At the DD-r2SCAN level, Cl at a substitutional site in diamond cubic Si (Fd3̄m) (μ_tot(q = +1) = 0 μB, μ_tot(q = 0) = 1 μB) (remark: the spin is unsure; may be a broken-symmetry spin state) shows a generalized coordinate change ΔQ, charge states +1/0 of 3.09 amu^½ Å and a peak atomic displacement for the +1/0 charge-state pair of 0.43 Å. According to DFT-r2SCAN, a Rh atom occupying a Hf lattice site in m-HfO₂ (μ_tot(q = +1) = 2 μB, μ_tot(q = 0) = 1 μB) (remark: the spin is unsure) has a generalized coordinate change ΔQ, charge states +1/0 of 1.81 amu^½ Å and a peak atomic displacement for the +1/0 charge-state pair of 0.13 Å. According to DD-r2SCAN, a vacancy–Mn defect pair (Va(Ga)–Mn(Ga)) in wurtzite GaN (μ_tot(q = +1) = 4 μB, μ_tot(q = 0) = 5 μB) (remark: the spin is unsure) has a generalized coordinate change ΔQ, charge states +1/0 of 1.37 amu^½ Å and a peak atomic displacement for the +1/0 charge-state pair of 0.13 Å. According to DFT-r2SCAN, a Fe atom occupying a Si lattice site in low quartz (SiO₂) (μ_tot(q = +1) = 3 μB, μ_tot(q = 0) = 4 μB) has a generalized coordinate change ΔQ, charge states +1/0 of 2.12 amu^½ Å and a peak atomic displacement for the +1/0 charge-state pair of 0.18 Å. According to DFT-HSE06, interstitial C in 4H-SiC (P63mc) (net spin 1 μB at charge -1 and 0 μB at charge -2) has a generalized coordinate change ΔQ, charge states -1/-2 of 1.02 amu^½ Å and a peak atomic displacement for the -1/-2 charge-state pair of 0.11 Å. According to HISS, N on the Si site in β-Si₃N₄ (μ_tot(q = +1) = 0 μB, μ_tot(q = 0) = 1 μB) has a generalized coordinate change ΔQ, charge states +1/0 of 3.47 amu^½ Å and a peak atomic displacement for the +1/0 charge-state pair of 0.46 Å.